Calculated properties

Compound  System  Theory  Remark  Result
interstitially incorporated Na in amorphous CaMgSi2O6  in charge state +1, mean value across supercells  r2SCAN meta-GGA  a learned potential made the glass  Na Bader charge, initial configuration of migration 0.89 e; M_tot at the migration IS 0 Bohr magnetons; minimum Na–neighbour separation at the beginning of the migration path 2.24 angstrom; strain energy of the amorphous host at the initial state of the hop 0.74 eV
hydroxylated monoclinic HfO2(-111), with 2.3 terminal OH and 2.3 bridging OH per nm²  O atom (bonded to H and P; donating an H bond to O; O-P 1.55 Å) of intact adsorbed BuPO3H2, coverage 0.76 per nm²  PBEsol ΔSCF on r2SCAN+rVV10 geometries  its lab check passed, but had no case like this; at best metastable, as a reacted form is lower  O 1s BE (vs. E_vac of the adsorbate-free surface, one-point calibration to experiment) 537.34 eV; oxygen 1s core-electron binding energy shift (ΔCEBE) from the same level in the substrate 1.99 eV